Simulation summary

Formula & System & Functional & Remark & Result \\
\hline
Al1 N1 & W-on-Al substitution (W$_{\mathrm{Al}}$), charge 0, spin 3/2, about Cs symmetry, nucleus: Al with 4 N at 1.88 to 1.90 Å, 3.2 Å from the atom with the most spin & HSE06 & the ground state is unsure & ²⁷Al quadrupolar coupling constant -0.88 MHz; EFG asymmetry parameter η 0.53; spin-up minus spin-down electron count in the atom's Voronoi cell 0.010 electrons; net s-electron spin within the atom's projector augmented-wave sphere 0.002 electrons; p-projected spin magnetization within the atom's PAW sphere 0.002 electrons; integrated d spin density inside the atomic PAW sphere 0.003 electrons \\
corundum (Al$_2$O$_3$) & Sc-on-Al substitution (Sc$_{\mathrm{Al}}$), charge +1, spin 1/2, about C1 symmetry, nucleus: Al with 6 O at 1.84 to 1.97 Å, 1.92 Å from the atom with the most spin & HSE06 & the sign means little, as η is near 1 & ²⁷Al quadrupolar coupling constant 2.69 MHz; EFG asymmetry parameter η 0.96 \\